With r2SCAN+rVV10, we obtain for the reaction Si-H* + GeCl4 → Si-Cl* + GeHCl3 on Si(100) (2×1) reconstructed surface with every dimer atom capped by one H (1.18 nm² cell) (remark: this method missed its lab check on barriers) an activation barrier (from the adsorbed state) of 1.37 eV and a transition-state energy (relative to the separated reactants) of 1.04 eV.
Calculations on the reaction GaMe3 → GaMe2* + Me* (dissociative adsorption) on bare Ir(111) (1.02 nm² cell) with RPBE//r2SCAN+rVV10 (remark: not checked against measurements) yield a reaction energy (from the separated reactants to the product) of -0.65 eV.